When a-Be$_2$Y$_2$O$_5$ on a 4H-SiC substrate is calculated with r²SCAN with hybrid band edges (remark: a learned potential made the glass), the hole barrier is 2.46 eV.
When the a-Al$_2$O$_3$/Ti$_3$Pt interface is calculated with r²SCAN with HSE06 band edges (remark: a learned potential made the glass; doubtful), the hole barrier is 4.56 eV.
We ran r²SCAN with HSE06 band edges on the a-HfSiO$_4$/AuIr interface (remark: a learned potential made the glass; doubtful) and found that its hole barrier is 3.75 eV.
When Mg3Sr on amorphous HfSiO4 is calculated with r²SCAN with HSE06 band edges (remark: a learned potential made the glass; doubtful), the hole barrier is 5.10 eV.
When the a-SiO$_2$/iridium interface is calculated with r²SCAN with HSE06 band edges (remark: a learned potential made the glass; doubtful), the hole barrier is 4.35 eV.
We ran r²SCAN with hybrid band edges on a-AlLaO$_3$ on a gallium nitride substrate (remark: a learned potential made the glass) and found that its hole barrier is 0.904 eV.
We ran r²SCAN with hybrid band edges on amorphous BYO3 on 4H-SiC (remark: a learned potential made the glass) and found that its hole barrier is 2.61 eV.
We ran r²SCAN with hybrid band edges on a-Si$_{0.9}$Al$_{0.1}$O$_{1.95}$ on a gallium nitride substrate (remark: a learned potential made the glass) and found that its hole barrier is 1.80 eV.
We ran r²SCAN with hybrid band edges on a-ZrO$_2$ on a 4H-SiC substrate (remark: a learned potential made the glass) and found that its hole barrier is 2.04 eV.
When the a-HfSiO$_4$/Y$_3$Be interface is calculated with r²SCAN with HSE06 band edges (remark: a learned potential made the glass; doubtful), the hole barrier is 5.10 eV.
We ran r²SCAN with HSE06 band edges on the a-Al$_2$O$_3$/AlZn interface (remark: a learned potential made the glass; doubtful) and found that its hole barrier is 4.58 eV.
We ran r²SCAN with HSE06 band edges on the a-HfO$_2$/AuBa interface (remark: a learned potential made the glass; doubtful) and found that its hole barrier is 4.59 eV.
When Ir3Pt on amorphous SiO2 is calculated with r²SCAN with HSE06 band edges (remark: a learned potential made the glass; doubtful), the hole barrier is 4.10 eV.
We ran r²SCAN with HSE06 band edges on the a-ZrO$_2$/Hf$_3$Y interface (remark: a learned potential made the glass; doubtful) and found that its hole barrier is 4.30 eV.
We ran r²SCAN with HSE06 band edges on AlPt on amorphous ZrO2 (remark: a learned potential made the glass; doubtful) and found that its hole barrier is 3.92 eV.
When Ir on amorphous HfO2 is calculated with r²SCAN with HSE06 band edges (remark: a learned potential made the glass; doubtful), the hole barrier is 3.14 eV.
When a-La$_{0.7}$Sr$_{0.3}$O$_{1.35}$ on a gallium nitride substrate is calculated with r²SCAN with hybrid band edges (remark: a learned potential made the glass), the hole barrier is 0.0380 eV.
We ran r²SCAN with HSE06 band edges on the a-HfSiO$_4$/OsTi interface (remark: a learned potential made the glass; doubtful) and found that its hole barrier is 4.76 eV.
When monolayer PbI2 on Au(111) is calculated with r²SCAN+rVV10 with HSE06 band edges (remark: this method failed a lab check: a barrier's change between two contacts, against spectra), the hole barrier is 2.32 eV.
We ran r²SCAN with hybrid band edges on a-Al$_{0.7}$Si$_{0.3}$O$_{0.37}$N$_{0.86}$ on a 4H-SiC substrate (remark: a learned potential made the glass) and found that its hole barrier is 0.757 eV.
When Re3Ti on amorphous ZrO2 is calculated with r²SCAN with HSE06 band edges (remark: a learned potential made the glass; doubtful), the hole barrier is 3.88 eV.
We ran r²SCAN with hybrid band edges on a-La$_{0.6}$Al$_{0.4}$O$_{1.5}$ on a 4H-SiC substrate (remark: a learned potential made the glass) and found that its hole barrier is 2.25 eV.
When a-GaLaO$_3$ on a gallium nitride substrate is calculated with r²SCAN with hybrid band edges (remark: a learned potential made the glass), the hole barrier is 0.878 eV.
We ran r²SCAN with HSE06 band edges on AlHf on amorphous SiO2 (remark: a learned potential made the glass; doubtful) and found that its hole barrier is 5.30 eV.